Simulation summary

[r2SCAN+rVV10] polar orthorhombic (Pca21) ZrO2 with Ti on 6.25% of the cation sites, (001) film at +1% biaxial strain, one quasi-random Zr30Ti2O64 cell: density = 5.863 g/cc, effective polar optical phonon frequency = 287 cm-1
[r2SCAN with half a core hole] low-density amorphous InGaZnO4 (5.53 g/cm³), O atom (neighbours In at 2.03 Å (which has 6 O), In at 2.04 Å (5 O), In at 2.19 Å (5 O)), pristine, quenched model 4, 1 eV broadening, energies calibrated against the measured ZnO peak (remark: such values missed their lab check; a learned potential made the glass): E_onset (O K-edge, σ = 0.25 Mb) = 530.77 eV, intensity-weighted mean energy of the O K-edge absorption (528–548 eV) = 538.42 eV, oxygen K-edge absorption peak energy (1st of 5 peaks) = 532.9 eV, hν at the 2nd of 5 O K-edge absorption maxima = 536.7 eV, energy of the 3rd of 5 peaks in the O K-edge XAS spectrum = 539.3 eV, 4th peak energy in O K-XANES (of 5 peaks) = 540.8 eV
[r2SCAN+rVV10] vinyltrimethylsilane adsorbed on hydroxylated α-Al2O3(0001), with 15.3 bridging OH per nm², intact molecule, surface coverage 0.73 nm^-2: energy cost of deforming the surface to its adsorbed geometry = 0.01 eV, adsorbate distortion energy = 0.03 eV, interaction energy between the deformed adsorbate and the deformed surface = -0.62 eV, nonlocal vdW term of the adsorption energy = -0.35 eV
[ωB97M-V//ωB97X-D3(BJ)] gaseous FeH2(CO)4⁺, quartet, rearranged, cation of: tetracarbonyldihydridoiron (remark: a ground state's spin is unsure): change in electronic energy from quartet to doublet = 0.13 eV
[optB88-vdW//r2SCAN+rVV10] clean Mo(110) surface, reaction Mo(NtBu)2(NMe2)2 → Mo(NtBu)(NMe2)2* + NtBu* (Mo(NtBu)2(NMe2)2 = bis(tert-butylimido)bis(dimethylamido)molybdenum) at a full inhibitor layer of butanal (bound by butanal → C4H7O* + ½ H2; 5.9 per nm²), less one molecule per cell,, cell footprint 1.54 nm² (remark: not checked against measurements; a structure isn't fully relaxed; a surface atom is drawn up, over an unknown barrier; from a constrained structure, not a true saddle; its electronic state is in doubt): saddle-point energy relative to the isolated reactants = 5.56 eV, barrier height measured from the adsorbed state = 6.57 eV, shift of the transition-state energy by the inhibitor, inhibited less uninhibited surface, each at its best site = 9.78 eV
[RPBE on r2SCAN+rVV10 geometries] single Cu atom on free-standing graphene with a four-atom hole made by removing one C and the three atoms bonded to it, whose 6 rim atoms each carry one H (remark: the same calculation in r2SCAN+rVV10 missed its lab check): depth of the deepest binding site below the free-atom energy (positive if bound) = 0.89 eV, relative energy of the permeation transition state (reference: isolated atom) = 0.08 eV, lowest-energy-site energy with respect to an adatom on the pristine monolayer = -0.99 eV, saddle-point energy for permeation through the sheet, relative to an adatom on the pristine sheet = -0.02 eV
[r²SCAN] ZnO (P63mc) at a doping level of 2.6×10²¹ cm⁻³ (6.25% substitution of Zn by Sr), host at its undoped r2SCAN lattice constants, with an ordered array of neutral impurities (remark: not checked against measurements): average linear lattice expansion if the cell were free to relax = 1.213 %, stress-free strain along c = 1.551 %, basal-plane strain upon cell relaxation = 1.044 %, dopant lattice expansion coefficient β = (Δa/a)/N = 4.58 Å^3, computed band gap change due to dopant-induced lattice strain alone = -0.060 eV
[r2SCAN+rVV10//rev-vdW-DF2] reaction Ru(C2H5)Cp(CO)2* + O* → Ru(cyclo[CCHCHCHCH])(C2H5)(CO)2* + OH* on Ru(10-11) (remark: the same calculation in rev-vdW-DF2 missed its lab check; a lower minimum lies just before the saddle): activation barrier from reactants adsorbed at infinite separation = 0.75 eV